Computed values

rhombohedral GeSb2S2Te2 in R3m ((0001) plane strained biaxially by +3%) was studied in r2SCAN+rVV10, where its wavenumber of the lowest-lying optical phonon at the Brillouin zone centre (negative if imaginary) equals 34.69 cm-1.

rhombohedral In2Sc2AlN5 in R3m was studied in PET-OMAD-S+D3(BJ) (machine-learned potential), where its wavenumber of the lowest-lying optical phonon at the Brillouin zone centre (negative if imaginary) equals 87.89 cm-1.